Calculated properties

Task: estimate the PBEsol result for tetragonal AuAsZr2O6 [P4/mmm, #123].
Answer: volume per atom 13 A^3/atom

Task: estimate the PBE0@PBE result for trigonal SnGeSi2O8 [P3m1, #156].
Answer: theoretical bandgap energy 5.8 eV